Calculated properties

| Crystal | System | Method | Remark | Hirshfeld charge q(As) [e] | Hirshfeld charge q per single-atom H ligand on the central As [e] | Hirshfeld charge on the diisopropylamide ligand [e] | Hirshfeld ρs(As) | Hirshfeld spin population on each terminal H atom bonded to the central As | Hirshfeld-partitioned spin on the diisopropylamido ligand |
|---|---|---|---|---|---|---|---|---|---|
| gaseous AsH2(NiPr2)⁺ | doublet, cation of: (diisopropylamino)arsine | ωB97X-D3(BJ) | the ion is at best metastable | 0.34 | 0.03 | 0.60 | 0.12 | 0.04 | 0.83 |